Simulation summary

When a surface N atom (bonded to 2 H and Si, and to Hf of the adsorbate; donating an H bond to N; level with the adsorbate-free surface's top heavy atom) beside intact adsorbed Hf(OEt)4 on NH2/NH-terminated β-Si3N4(0001) with 6.0 NH2 nm⁻² and 6.0 NH nm⁻² (at a coverage of 0.67/nm²) is calculated with r2SCAN+rVV10, the internuclear distance of the nitrogen-hydrogen bond is 1.02 Å, the internuclear distance of the nitrogen-silicon bond is 1.77 Å, the distance from surface N to the bonded Hf atom of the adsorbate is 2.35 Å and the H-bond distance between its own H and the accepting N atom is 2.05 Å.